Calculated properties

According to rev-vdW-DF2, a layer of CH<sub>3</sub> adsorbed on the silicon/titanium-terminated (131) face of TiSi<sub>2</sub> in the C54 structure (indexed with a < b < c) (1.11 nm² cell) (remark: the surface itself rearranges; at best metastable in rev-vdW-DF2; a forced packing, past saturation) has an eΦ at an adsorbate coverage of 12.7 per nm² of 4.22 eV and an average Bader charge per adsorbate at a coverage of 12.7 nm⁻² of -0.62 e.
At the rev-vdW-DF2 level, an adlayer of (CH3)3CN on W(110) (1.78 nm² cell) (remark: the surface itself rearranges; a forced packing, past saturation) shows an eΦ at an adsorbate coverage of 4.5 per nm² of 3.18 eV, an average Bader charge per adsorbate at a coverage of 4.5 nm⁻² of -0.94 e, an eΦ at an adsorbate coverage of 5.1 per nm² of 3.10 eV and an average Bader charge per adsorbate at a coverage of 5.1 nm⁻² of -0.92 e.
At the PBEsol on rescaled r2SCAN geometries level, a freestanding 0.95-nm-diameter nanowire oriented along the [110] direction of Al<sub>3</sub>Sc [Pm-3m] (24 atoms per repeat, as Al18Sc6) (remark: this method missed its lab check on elements' work functions) shows a work function of 3.86 eV.
At the rev-vdW-DF2 level, an adlayer of atomic N on Mo/N-terminated β-Mo2N(001) (1.08 nm² cell) shows an eΦ at an adsorbate coverage of 12.0 per nm² of 7.05 eV, an average Bader charge per adsorbate at a coverage of 12.0 nm⁻² of -1.01 e, an eΦ at an adsorbate coverage of 13.0 per nm² of 7.21 eV, an average Bader charge per adsorbate at a coverage of 13.0 nm⁻² of -0.97 e, an eΦ at an adsorbate coverage of 14.8 per nm² of 7.55 eV and an average Bader charge per adsorbate at a coverage of 14.8 nm⁻² of -0.91 e.
According to r2SCAN+rVV10, bare Mo(110) following nitrogen adsorption, 7.2 × 10¹⁴ cm⁻² N added (0.84 nm² cell) (remark: this method missed its lab check on level shifts) has a work function of 5.16 eV and a modification-induced work function change, ΔΦ of 0.50 eV.
At the rev-vdW-DF2 level, CH<sub>3</sub> adsorbed on Co/Si-terminated CoSi<sub>2</sub>(110) (1.21 nm² cell) shows an eΦ at an adsorbate coverage of 11.5 per nm² of 3.84 eV and an average Bader charge per adsorbate at a coverage of 11.5 nm⁻² of -0.59 e.
At the r²SCAN level, a suspended (100)-oriented film, 1.79 nm in thickness, of Cu [Fm-3m] (10 atomic layers) (remark: this method missed its lab check on elements' work functions) shows a work function of 4.53 eV.
According to rev-vdW-DF2, an adlayer of Me-amd on Ni-terminated δ-Ni2Si(100) (axes b < a < c) (1.05 nm² cell, Me-amd: N,N'-dimethylacetamidinate) has an eΦ at an adsorbate coverage of 1.0 per nm² of 3.75 eV, an average Bader charge per adsorbate at a coverage of 1.0 nm⁻² of -0.64 e, an eΦ at an adsorbate coverage of 1.9 per nm² of 3.09 eV, an average Bader charge per adsorbate at a coverage of 1.9 nm⁻² of -0.68 e, an eΦ at an adsorbate coverage of 2.9 per nm² of 2.85 eV and an average Bader charge per adsorbate at a coverage of 2.9 nm⁻² of -0.62 e.
According to rev-vdW-DF2//r2SCAN+rVV10, bare Al(100) following chlorine adsorption, 12.6 × 10¹⁴ cm⁻² Cl added (1.27 nm² cell) (remark: a rebuilt layer, which a real surface needn't reach; r2SCAN+rVV10 missed its lab check on level shifts) has a work function of 5.73 eV and a modification-induced work function change, ΔΦ of 1.29 eV.
At the r2SCAN+rVV10 level, F/NiSi(010) (coverage 0.9 atoms nm⁻², clean starting surface, Pnma cell with b shortest) (1.13 nm² cell) (remark: a rebuilt layer, which a real surface needn't reach; the starting surface has a lower form) shows a work function of 4.95 eV and a modification-induced work function change, ΔΦ of 0.16 eV.
According to RPBE//r2SCAN+rVV10, bare Ru(0001) following oxygen adsorption, 5.3 × 10¹⁴ cm⁻² O added (0.76 nm² cell) (remark: r2SCAN+rVV10 missed its lab check on level shifts) has a work function of 5.20 eV and a modification-induced work function change, ΔΦ of 0.41 eV.
According to rev-vdW-DF2, layer of H adatoms on the (111) surface of Rh (1.01 nm² cell) has an eΦ at an adsorbate coverage of 1.0 per nm² of 5.44 eV, an average Bader charge per adsorbate at a coverage of 1.0 nm⁻² of -0.17 e, an eΦ at an adsorbate coverage of 4.0 per nm² of 5.47 eV, an average Bader charge per adsorbate at a coverage of 4.0 nm⁻² of -0.17 e, an eΦ at an adsorbate coverage of 6.0 per nm² of 5.48 eV and an average Bader charge per adsorbate at a coverage of 6.0 nm⁻² of -0.16 e.